Computed values

DD-r²SCAN gives In_i in indium phosphide (net spin moment: 1 μB for charge +2, 0 μB for charge +1) (remark: such values missed their lab check) an E(q = +2, R_eq of q = +1) − E(q = +2, R_eq of q = +2) of 0.20 eV, a Huang–Rhys factor on the q = +2 potential energy surface, starting from the q = +1 structure of 8.2, an effective vibrational energy ħΩ of the charge +2 state along the +2/+1 configuration coordinate of 23 meV, an E(q = +1, R_eq of q = +2) − E(q = +1, R_eq of q = +1) of 0.17 eV, a Huang–Rhys factor on the q = +1 potential energy surface, starting from the q = +2 structure of 7.2 and an effective vibrational energy ħΩ of the charge +1 state along the +2/+1 configuration coordinate of 22 meV.
rev-vdW-DF2 predicts that the TS geometry for migration of atomic nitrogen into the ScSi(010) surface terminated by Sc (axes c < a < b, the most weakly bound atom of an adsorbed layer of 5.2 N atoms/nm² (3 per cell), with the others left on the surface, between its most stable site up to 2.15 Å deep and that 2.15 to 4.3 Å deep) has a perpendicular height of nitrogen measured from the outermost atoms of the clean surface of -2.84 Å, a d_min(N–Si) of 1.74 Å, a d_min(N–Sc) of 2.01 Å, a minimum separation between this N and the remaining N adatoms of 3.67 Å and a q_Bader(N) of -1.90 e.
transition-state theory on r²SCAN+rVV10 gives an isolated Ta adatom on Cu(110) under 3% biaxial tensile strain (remark: not checked against measurements; the adatom is metastable, as it's lower once it enters or rearranges the surface; the prefactor is assumed, and may be tenfold off; only a scale, as the barrier is under 3 kT) a Γ_ex per path for adatom exchange with a surface atom at 400 °C of 1.8e+11 s⁻¹.
r²SCAN+rVV10 predicts that the polar orthorhombic Pca21 phase of HfO2 codoped with nitrogen on 1.56% and fluorine on 1.56% of the anion sites (unstrained Hf32O62NF supercell) has an effective coordination number of N of 4.0.
DFT-r2SCAN predicts that Zr_W in tungsten carbide in P-6m2, hexagonal has a Zr Bader charge of 1.82 e, a Zr magnetic moment of 0 μ_B, a defect relaxation volume of 4.9 Å³, a minimum Zr-C distance of 2.28 Å and a minimum Zr-W distance of 2.85 Å.
HSE06 on r²SCAN geometries gives one impact of a neutral 50 eV Xe atom on monoclinic-phase HfO2(-111) without adsorbates (perpendicular incidence, aimed 0.1 Å off the highest Hf atom, path 1.69 Å from O (at the top) and 0.10 Å from Hf (0.9 Å below the top), substrate at 0 K, at maximum force on the projectile) (remark: not checked against measurements; one trajectory, not a mean) a potential energy U, with U = 0 for the slab at rest and the projectile infinitely far away of 31.15 eV.
DFT-r2SCAN gives an O atom (bonded to 3 In and 1 Zn; 3.38 Å from the defect) at interstitial H (charge -1; as a hydroxyl; nearest metals In at 2.6 Å, In at 2.7 Å, In at 2.7 Å, In at 2.7 Å and In at 2.7 Å) in amorphous In-Ga-Zn-O (In:Ga:Zn = 4:1:1) (remark: such values missed their lab check; a learned potential made the glass; the structure isn't a minimum in HSE06; it may ionize in a larger cell; metals trap two of the electrons, and in HSE06 such forms are almost never as stable as charge +1) an oxygen-17 quadrupolar coupling C_Q of -3.45 MHz and an asymmetry parameter η of the electric field gradient tensor of 0.66.
DFT-r2SCAN predicts that Si substituting for C close to the interface between SiO2 and 4H-SiC(1-100) (distance to interface 2: 5.6 Å, within 4H-SiC, site coordination: 4 Si) (remark: one site in one model; shallow levels aren't counted) has a favored charge state with the Fermi energy at the 4H-SiC VBM of 1 e and a stable charge state for E_F at the 4H-SiC conduction band minimum of 0.00 e.
ωB97X-D3(BJ) predicts that the gas-phase ligand exchange MoH2(EtCp)2 + AlCl3 → MoH(EtCp)2Cl + AlHCl2 has a Mo–H bond distance (reacting bond, first reactant) of 1.67 Å, a Mayer bond index for the Mo-H bond that reacts in the first reactant of 0.84, a Hirshfeld charge q_Mo in reactant 1 of 0.35 e, a R_Al–Cl (reacting bond in reactant 2) of 2.07 Å, a Mayer bond index for the Al-Cl bond that reacts in the second reactant of 1.27 and a net atomic charge of Al in the second reactant from Hirshfeld analysis of 0.54 e.
DD-PBE0 gives an O vacancy in amorphous In-Zn oxide (In:Zn = 1:3) (153-atom sample no. 1, Fermi level at the conduction band minimum, against ½O2) (remark: a learned potential made the glass; not checked against measurements) a lowest defect formation energy over all sites, charge state +2 of 2.16 eV.
ωB97X-D3(BJ) predicts that the ligand-exchange reaction Cu(iPr-AMD) + TiCl4 → CuCl + Ti(iPr-AMD)Cl3 in the gas phase (iPr-amd: N,N'-diisopropylacetamidinate) has a Cu–Cl internuclear separation for the new bond in the first-listed product of 2.08 Å, a Cu-Cl Mayer BO (bond formed, product 1) of 0.94, a Hirshfeld atomic charge of copper in product 1 of 0.42 e, a length of the new titanium–nitrogen bond in the second reaction product of 2.01 Å, a Ti–N Mayer bond order in the second product (new bond) of 1.32 and a Hirshfeld partial charge q(Ti) in the second product of 0.44 e.
DFT-HSE06 predicts that the Mg_Ga–Mg_Ga complex in gallium phosphide (charge -1, spin 1/2, about C2v symmetry, nucleus: Mg with 4 P at 2.45 to 2.49 Å, part of the defect, 2.49 Å from the atom with the most spin, mean of 2 alike) (remark: probably depends on the cell's size; the isotropic part lacks core polarization) has an A_iso(²⁵Mg) of 3.30 MHz and an anisotropic ²⁵Mg hyperfine coupling constant b (A∥ = a + 2b) of -1.08 MHz.